Simulation summary

ωB97M-V//ωB97X-D3(BJ) run on gaseous V(OH)(OEt)3, name: triethoxo(hydroxo)vanadium finished: contribution of vanadium 3d atomic orbitals to the molecular orbital that loses an electron on vertical ionization = 77 %, contribution of oxygen 2p atomic orbitals to the molecular orbital that loses an electron on vertical ionization = 13 %, fraction of the orbital vacated by vertical ionization not spanned by the occupied free-atom shells = 5 %, √⟨r²⟩ of the orbital emptied upon vertical ionization = 1.2 Å